Calculated properties

Calculations on CaY<sub>2</sub>In<sub>3</sub> (space group #123) with DFT-r2SCAN yield a V<sub>zz</sub>(Ca) of -0.22 ×10²¹ V/m², an EFG asymmetry (Ca) of 0.00, a magnitude of the Ca quadrupole coupling constant of 0.212 MHz, a highest-frequency Ca NQR line of 0.045 MHz, a V<sub>zz</sub>(Y) of 1.37 ×10²¹ V/m² and an EFG asymmetry (Y) of 0.00. With DFT-r2SCAN, we obtain for PdAg<sub>4</sub>Au<sub>4</sub> (space group #139) an unscreened Drude plasma frequency ħω_p of 6.62 eV, a lowest principal unscreened plasma frequency of 5.98 eV, a plasmonic figure of merit −ε′/ε″ at 633 nm of 1.1, an α<sub>s</sub> (opaque sample) of 24 %, a visible transmittance T<sub>vis</sub> at a film thickness of 10 nm of 41 % and a hyperbolic spectral bandwidth Δ(ħω) of 0.00 eV. With DFT-r2SCAN, we obtain for SrGdF<sub>5</sub> (space group #15) a closest Gd–F contact distance of 2.29 angstrom and a closest Sr–F contact distance of 2.53 angstrom. Calculations on Ba<sub>3</sub>Si<sub>6</sub>O<sub>9</sub>N<sub>4</sub> (space group #143) with DFT-r2SCAN yield an elastic tensor component C<sub>15</sub> of -16.2 GPa. Calculations on La<sub>5</sub>In<sub>2</sub>Te<sub>2</sub> (space group #64) with r2SCAN+rVV10 yield a mean atoms-in-molecules (AIM) charge on La of 1.25 e, a mean atoms-in-molecules (AIM) charge on In of -1.65 e and a mean atoms-in-molecules (AIM) charge on Te of -1.47 e. Calculations on Ca<sub>4</sub>Rh<sub>2</sub>Zn<sub>3</sub> (space group #12) with DFT-r2SCAN yield a mean atoms-in-molecules (AIM) charge on Ca of 1.22 e, a mean atoms-in-molecules (AIM) charge on Rh of -1.55 e and a mean atoms-in-molecules (AIM) charge on Zn of -0.59 e. Calculations on Ca<sub>2</sub>DyUO<sub>6</sub> (space group #146) with r2SCAN+U yield an average volume per atom of 15 Å^3/atom. Calculations on Ca2FeN2 (space group Pnma) with DFT-r2SCAN yield a mean Ca Bader volume of 13.5 Å3, a mean Fe Bader volume of 17.0 Å3 and a mean N Bader volume of 17.6 Å3. With DFT-r2SCAN, we obtain for Pd12Ga3Sb (space group P4/mmm) an ε<sub>1</sub> at 633 nm of -5.6 and a dielectric loss factor ε″ at 633 nm wavelength of 30. With DFT-r2SCAN, we obtain for Zr2ZnAl3 (space group P63/mmc) a reflectance at 450 nm of 52 %, a reflectance at 550 nm of 53 %, a reflectance at 633 nm of 55 % and a reflectance at 650 nm of 55 %. Calculations on MgAu<sub>10</sub> (space group #12) with DFT-r2SCAN yield an imaginary part of the interband dielectric function at 3 eV of 8.6 and an imaginary part of the interband dielectric function at 5 eV of 4.4. Calculations on Na<sub>2</sub>BiAsTe<sub>4</sub> (space group #10) with r2SCAN+rVV10 yield a magnitude of the As quadrupole coupling constant of 9.81 MHz and a highest-frequency As NQR line of 4.92 MHz. With DFT-r2SCAN, we obtain for NpGe<sub>3</sub> (space group #221) a closest Np–Ge contact distance of 3.01 angstrom. Calculations on Co<sub>3</sub>ZnIn<sub>2</sub> (space group #123) with DFT-r2SCAN yield a per-atom electron population of the occupied In(5p) states of 2.5 and an In 5p-band center vs. E<sub>F</sub> (occupied states) of -4.07 eV. Calculations on LuK3As2 (space group Ibam) with r2SCAN+rVV10 yield a magnitude of the As quadrupole coupling constant of 37.0 MHz and a highest-frequency As NQR line of 18.5 MHz. With DFT-r2SCAN, we obtain for Zr3Pt (space group Cmcm) a closest Zr–Pt contact distance of 2.74 angstrom.